With PBEsol, we obtain for rhombohedral La2YScO6 [R3] an isotropic aggregate VP of 5.839 km/s, a S-wave velocity of the polycrystalline material of 2.891 km/s and a Debye temperature derived from elastic moduli of 393.1 K. With PBEsol, we obtain for Ag2Cu2TeO6 [C2/m] (remark: not the ground state) an isotropic aggregate VP of 3.680 km/s, a S-wave velocity of the polycrystalline material of 1.922 km/s and a Debye temperature derived from elastic moduli of 267.1 K.